crystal & case & method & remark & mean initial-state B 1s binding energy shift of 2 atoms at 1.4 Å from the defect centre, relative to the pristine crystal [eV] & B 1s initial-state CLS (binding-energy scale, perfect-crystal reference) of one atom at a distance of 1.5 Å from the defect centre [eV] & mean initial-state B 1s binding energy shift of 3 atoms at 2.9 Å from the defect centre, relative to the pristine crystal [eV] & mean initial-state B 1s binding energy shift of 2 atoms at 3.3 Å from the defect centre, relative to the pristine crystal [eV] \\
\hline
hexagonal boron nitride & vacant nitrogen site (Va$_\text{N}$), at the experimental lattice parameters, charge state +1 & r2SCAN & such values missed their lab check, which had only other elements & 2.46 & 2.45 & 1.09 & 0.53 \\